crystal & system & theory & remark & e²qQ/h for ²⁵Mg [MHz] \\
\hline
MgO & Li–N complex (LiMg–NO), charge 0, spin 1, about C2v symmetry, nucleus: Mg with 5 O at 2.03 to 2.12 Å and 1 N at 2.19 Å, 2.19 Å from the atom with the most spin, mean of 4 alike & DD-PBE0 on HSE06 geometries & the sign means little, as η is near 1 & 2.27 \\